First-principles data

Br₂Cu₂S (C2/m, #12) | r²SCAN | electrons per atom (filled shells, Cu 3d): 9.7 | band centre from the Fermi level (filled shells, Cu 3d): -1.83 eV | electrons per atom (filled shells, S 3p): 4.4 | band centre from the Fermi level (filled shells, S 3p): -4.31 eV | electrons per atom (filled shells, Br 4p): 5.5 | band centre from the Fermi level (filled shells, Br 4p): -3.37 eV
B₂Rh₅Sc₂Zr (P4/mbm, #127) | r²SCAN | electrons per atom (filled shells, B 2p): 2.5 | band centre from the Fermi level (filled shells, B 2p): -4.50 eV
C₄H₇Al₃FN₂O₁₂P₃ (P1̄, #2) | r²SCAN+rVV10 | electrons per atom (filled shells, Al 3p): 0.7 | band centre from the valence band top (filled shells, Al 3p): -4.86 eV | electrons per atom (filled shells, C 2p): 2.8 | band centre from the valence band top (filled shells, C 2p): -4.61 eV | electrons per atom (filled shells, P 3p): 1.1 | band centre from the valence band top (filled shells, P 3p): -5.43 eV
IPr₃S₈Si₂ (C2/c, #15) | r²SCAN | electrons per atom (filled shells, Pr 5d): 1.7 | electrons per atom (filled shells, Si 3p): 2.2 | electrons per atom (filled shells, S 3p): 4.7 | band centre from the valence band top (filled shells, S 3p): -2.15 eV | electrons per atom (filled shells, I 5p): 5.3 | band centre from the valence band top (filled shells, I 5p): -1.14 eV